Calculated properties

| Crystal | Symmetry | Method | Cell volume per atom [Å3/atom] |
|---|---|---|---|
| Al2TiI2Br6 | C2/m | r2SCAN+U+rVV10 | 34 |